Simulation summary

NiSi2 (Fm-3m), fluorite-type structure, in shear on (001) along [110], other stresses relaxed
functional: r2SCAN
distance between the Si-Si neighbours that the load stretches most (at 17.5% shear strain): 2.904 Å
distance between the Si-Si neighbours that the load stretches most (at 21% shear strain): 2.951 Å
distance between the Si-Si neighbours that the load stretches most (at 24.5% shear strain): 3.003 Å
distance between the Si-Si neighbours that the load stretches most (at 28% shear strain): 3.058 Å

C-type yttrium oxide, Zn-for-Y substitution, Y site with 6 O ligands, mean bond length 2.28 Å, net spin moment 1 μB when the charge is -2 and 0 μB when it is -3
functional: HSE06
remark: it has rearranged away from the named sites; one charge is never the lowest (negative U); such energies were too low in their lab check
vertical photoionization energy (electron release from charge -3): 1.98 eV

interstitial H near the GeO₂/Ge(001) interface, 5.0 Å inside a-GeO₂ from interface 1, O coordination number 1 (q = +1) and 1 (q = -1)
functional: HSE06
remark: one site in one model; includes a wider rearrangement of the stack; the H stays a proton, with its electrons on the stack's own atoms; not converged with the cell's size; its depth differs with its charge; this method missed its lab check; includes rebonding
mass-weighted displacement ΔQ between the charge states (+1/-1): 15.5 amu^½ Å

hydroxylated (1̄11) face of monoclinic-phase HfO₂ bearing 2.3 terminal and 2.3 bridging OH groups per square nanometer, N atom (in C6H17HfN3; bonded to 2 C and Hf, and to Hf of the surface; N-C 1.48 Å, N-Hf 2.18 Å, N-surface Hf 2.39 Å) of the adsorbed product of the step O-Hf(NMe2)3* + O → O-Hf(NMe2)2(NMeCH2)* + OH (earlier: Hf(NMe2)4 binds at O-H and loses NMe2 as HNMe2), θ = 0.76 nm⁻²
functional: HSE06 ΔSCF on r²SCAN+rVV10 geometries
remark: not checked against measurements; the product may have lower forms
core-level N 1s binding-energy shift (relative to N bonded to 2 C and Hf in gaseous Hf(NMe2)4): 0.32 eV

Pca2_1 ZrO₂:Mg with 3.12% Mg on the cation sublattice and 1.56% compensating plus 1.56% uncompensated V_O on the O sublattice, zero external stress, random alloy modelled by one Zr₃₁MgO₆₂ SQS
functional: r²SCAN+rVV10
remark: not checked against measurements
Hill bulk modulus: 203 GPa
Hill shear modulus: 100 GPa

N2 adsorbed on Mo(110) precovered with 2.9 (CH3)3CN per nm², 1.75 nm² cell
functional: optB88-vdW//rev-vdW-DF2
remark: the same calculation in rev-vdW-DF2 missed its lab check on clean surfaces; the clean surface's cell may differ in width
change in adsorption energy from the clean surface (positive if weaker): 0.13 eV

α-cristobalite SiO2(101) with 4.9 single silanols per nm², reaction O-B(OMe)2* + H2O → O-B(OH)(OMe)* + MeOH (co-reactant's ligand exchange; following O-H* + B(OMe)3 → O-B(OMe)2* + MeOH; the grafted B is bonded to one O of the surface), 1.63 nm² cell
functional: rev-vdW-DF2//r²SCAN+rVV10
remark: r2SCAN+rVV10 missed its lab check on barriers; a higher saddle may lie on the way
activation barrier (from the adsorbed state): 0.77 eV
transition-state energy (relative to the separated reactants): 0.06 eV
reverse barrier (from the adsorbed products): 0.47 eV
overall barrier (largest rise from any state to a later one, desorption included): 1.06 eV

structurally distorted (100)-oriented cubic TaN with a bare surface, Cl atom (bonded to Mo, and to Ta of the surface; Cl-Mo 2.56 Å, Cl-surface Ta 2.46 Å; one of 2 alike) of intact adsorbed MoOCl4, θ = 0.65 nm⁻²
functional: r²SCAN on r²SCAN+rVV10 geometries
remark: the thin slab distorts; the surface is metastable, as it has a lower form; partly dissociated, with a bond stretched by over 18%; at best metastable, as a reacted form is lower
Bader charge of Cl (ground state): -0.62 e
Bader charge of Cl (with the core hole, counting its charge): -0.02 e
adsorbate's gain of Bader electrons with the core hole (which overstates the charge transfer): 0.61
range of the initial-state Cl 2p3/2 shifts over the like atoms (highest less lowest): 0.16 eV

silicon carbide (#216), C-site N in the core of the 30° C-core Shockley partial, Burgers vector 1/6⟨112⟩, line along ⟨110⟩, glide plane (111), core structure: glide set, with its core atoms paired along the line, one defect per 12.3 Å of line
functional: r2SCAN
remark: not checked against measurements
transition level above the bulk valence band (0/-1, at the core): 1.40 eV

ceria (CeO2) (Fm-3m), interstitial Au
functional: r²SCAN with HSE06 band edges
remark: a further charge may be stable; a lower state may be missing
highest stable charge: 5 e
lowest stable charge: 0.00 e

Si₀.₅Ge₀.₅(100) bearing OH at the Si end and H at the Ge end of each dimer, zigzagging along the dimer row, band of the Si-O stretch of OH bonded to Si (mixed with the bend of OH bonded to Si; motion of the slab's own bonds; the higher in wavenumber of 2 such; 3 modes per cell), computational cell 1.2 nm² in area
functional: PBEsol
remark: one random arrangement of the alloy
mean length of the stretching bonds: 1.670 Å

ordered Hf₀.₅Zr₀.₅O₂ (#7), W-for-Hf substitution paired with a missing O atom, polar orthorhombic phase, Hf and Zr in alternate (001) planes, charge 0, spin 1, on the O site with 2 Hf and 2 Zr at a mean 2.19 Å, about C1 symmetry, nucleus: Zr with 7 O at 2.04 to 2.29 Å, 3.46 Å from the atom with the most spin
functional: DD-PBE0 on HSE06 geometries
remark: not checked against measurements
quadrupole coupling eQVzz/h of ⁹¹Zr: -20.7 MHz